Calculated properties

1. Ag2SO3 (P21/c), Bi substituting for S, 1 in 8: r2SCAN+rVV10 total spin magnetic moment of the cell 0.993 Bohr magnetons, largest atomic spin magnetic moment 0.150 Bohr magnetons
2. Hf₂GeSb (R3m, #160), neutral Ge-site vacancy (V_Ge), 28-atom cell: HSE06 density of electronic states g(E) within roughly 0.4 eV on either side of the Fermi level 0.402 states/eV per atom
3. Mg₅In₆Ga (Immm, #71): HSE06 density of electronic states g(E) within roughly 0.4 eV on either side of the Fermi level 0.353 states/eV per atom
4. Zr₃TiO₈ (Cm, #8): rigid-ion Morse (force field) enthalpy of mixing ΔH_mix from the C2/m end members TiO₂ and ZrO₂ 20.10 meV/atom
5. Sr₈ZnBi₅ (I-4, #82), neutral H interstitial (Hᵢ), 28-atom cell: PBEsol density of electronic states g(E) within roughly 0.4 eV on either side of the Fermi level 0.337 states/eV per atom
6. Ti2TaGe2 (P4/mbm), neutral Ta vacancy, 30-atom cell: LDA density of electronic states g(E) within roughly 0.4 eV on either side of the Fermi level 0.618 states/eV per atom
7. Pd₆AgSb (P4/mmm, #123), neutral Sb-on-Ag antisite defect (Sb_Ag), 32-atom cell: HSE06 density of electronic states g(E) within roughly 0.4 eV on either side of the Fermi level 0.431 states/eV per atom
8. Mg₂PdAu₈(110) surface (C2/m, #12), 11.6 Å film: r2SCAN mean NN distance 2.782 Å, film thickness measured between the outermost atomic centers 11.01 Å, closest atom–atom distance 2.710 Å
9. Ir₄Zn₅ (I4/mmm, #139): PET-OMat-S (machine-learned potential) (remark: without LO-TO splitting) highest Γ-point phonon frequency 207 cm-1
10. Ni9Ga3B2C (P-3m1): EV93 density of electronic states g(E) within roughly 0.4 eV on either side of the Fermi level 0.557 states/eV per atom
11. Sc₃TiN₄ (Cmmm, #65), N-site C (C_N) (next to 5 Sc and 1 Ti), 1 in 16: r2SCAN unit-cell parameter a 6.279 Å, lattice parameter b 8.845 Å, cell length c 3.131 Å, mean distance between the dopant and its 6 nearest neighbours 2.213 Å, relative change in mean atomic volume 0.742 %
12. FePtPd₆Ni₈ (Cmmm, #65): PBEsol net magnetization 0.67 μB/atom
13. Ca2LaCu (P4mm), (110) surface, 5.1 Å film: HISS+SOC (remark: doubtful: it includes the strain energy of another functional's geometry) surface formation energy 0.52 J m⁻²
14. MgSc₂In (Fm-3m, #225), neutral Mg-site vacancy (V_Mg), 32-atom cell, from the pure elements: PBEsol energy of formation 0.98 eV
15. PbSe₂(110) surface (Pa-3, #205), 10.1 Å film: HSE12 VBM depth below vacuum 4.80 eV
16. InGa₃PAs₃ (Amm2, #38), Ga-site Ge (Ge_Ga) (next to 2 As and 2 P), 1 in 12: r2SCAN+D3(BJ)-ATM computed energy of the lowest unoccupied state relative to the highest occupied state 0.000 eV